Simulation summary

## B$_{2}$GeNiO$_{6}$ in No. 148, temperature: 300
r2SCAN+U results
four-phonon scattering fraction for heat-carrying modes at room temperature from the Boltzmann transport equation with r2SCAN+U: 3.1 %
phonon mean free path at 50% cumulative lattice thermal conductivity at room temperature (BTE, r2SCAN+U): 57.7 nm
enhancement of lattice thermal conductivity by isotopic purification at room temperature (r2SCAN+U): 3.6 %

## As$_{3}$Cs$_{2}$P$_{4}$Tl in No. 36, (100)-oriented surface
r2SCAN+rVV10 results
surface energy σ: 0.2 J m⁻²

## AsCV$_{3}$ in No. 63
r2SCAN meta-GGA results
bulk modulus B$_{0}$: 201 GPa

## IPbTe$_{4}$Tl$_{3}$Zr in No. 15
r2SCAN+rVV10 results
bulk modulus B$_{0}$: 26 GPa

## LuTe$_{2}$Tl in No. 166
r2SCAN+rVV10 results
mean atomic volume: 33 Å³/atom

## CuGaAl4Se8 in P-42m, (001) surface
r2SCAN meta-GGA results
remark: may be polar
surface energy σ: 0.4 J m⁻²

## ZnO in P63mc
r2SCAN, quasi-harmonic to first order results
r²SCAN orientation-averaged coefficient of linear thermal expansion at room temperature: 3.8 ppm/K
r²SCAN mean coefficient of linear thermal expansion (CLTE) between 300 and 1000 K: 5.4 ppm/K
Grüneisen γ (300 K, r²SCAN): 0.60
thermal pressure coefficient αK_T at room temperature calculated with r²SCAN: 1.69 MPa/K
lab value: ZnO (wurtzite, P63mc): linear thermal expansion coefficient 6.77 10⁻⁶/K; ZnO (zincite, P63mc): Grüneisen parameter 0.814 (298 K)

## Li2Ge2O5 in Imm2, temperature: 300, mass of: Li, mass: 23.0
Boltzmann equation in PET-MAD, on a structure that the potential relaxed and DFT didn't, with Li's mass set to 23 results
MLIP-BTE ⟨κ$_{l}$⟩ at room temperature with one element assigned a different mass: 16.15 W/m-K
lattice thermal conductivity along the most conductive direction at room temperature from the Boltzmann transport equation (machine-learned potential, atomic mass of one element changed): 32.43 W/m-K
phonon thermal conductivity κ$_{ph}$ in the lowest-κ direction at room temperature, from the Boltzmann equation with an ML potential and a modified mass for one element: 6.59 W/m-K
MLIP-BTE phonon thermal conductivity anisotropy factor (highest/lowest direction) at room temperature with one element's atomic mass modified: 4.92
average isotopically pure lattice thermal conductivity at room temperature (BTE, machine-learning potential, atomic mass of one element changed): 16.89 W/m-K
average fractional linewidth Γ/ω at room temperature from the ML-potential phonon BTE with a fictitious mass for one atomic species: 1.39 %